compound  symmetry  case  functional  net moment [μB per atom]
ZnCo₃C  Pm3̄m, no. 221  -  DFT-PBEsol  0.20
B2 CoTi  -  -  DFT (LDA)  0.00
Ba₂La₂MnO₆  I4/mmm, no. 139  -1.5% [110] uniaxial strain, lateral dimensions fixed  DFT-PBEsol  0.36
CdMnSe2  R3m  -  WC  1.25
Mg₃Mn₃CrO₈  C2/m, no. 12  -  PBE+U  0.08
LiMnO₂  P2/c, no. 13  [001]–[010] shear strain: +4.5%  PBE+U  0.00
PtPdFe₂  C2/m, no. 12  -  DFT-PBEsol  1.58
LiVF₅  C2/c, no. 15  FM  DFT-PBEsol  0.14